| Crystal | Space group | System | Functional | Result |
|---|---|---|---|---|
| AlAs$_{3}$Ga$_{2}$ | P3m1 | - | DFT-HSE06 | calculated band-gap energy 1.69 eV |
| CsTe$_{2}$Y | P6$_{3}$/mmc | - | DFT-PBEsol | electron band mass 0.44 m₀ |
| Zn2HfSnO6 | R3 | - | r²SCAN+D3(BJ)-ATM | highest zone-center phonon frequency of the computed cell 664.1 cm⁻¹; energy of mixing ΔE$_{mix}$ (reference states: ZnSnO$_{3}$ and ZnHfO$_{3}$, both in space group R-3) 20.08 meV/atom |
| Cu | - | -1% [001] uniaxial strain | AM05 | product of resistivity and electron mean free path in the ab plane 6.492 10⁻¹⁶ Ω m²; ρ$_{0λ}$ along c 6.522 10⁻¹⁶ Ω m²; elastic strain energy 0.188 meV/atom; stress along the uniaxial loading direction (positive for tension) -0.555 GPa |
| Al$_{5}$As$_{2}$Sb$_{3}$ | R-3m | - | MVS | electronic density of states near the Fermi level (within about 0.2 eV) 0.320 states/eV per atom |
| Al$_{2}$CuPt | I4/mmm | - | DFT-HSE06 | electronic density of states near the Fermi level (within about 0.2 eV) 0.181 states/eV per atom; avg. Fermi velocity v$_{F}$ 13.41 10⁵ m/s |
| YInH6 | R-3m | - | DFT-r2SCAN | E$_{form}$ 0.08 eV per atom |
| orthorhombic Br$_{3}$CsPb | Pnma | +1.2% [100] uniaxial strain | DFT-PBEsol | elastic strain energy 0.184 meV/atom; stress along the uniaxial loading direction (positive for tension) 0.130 GPa |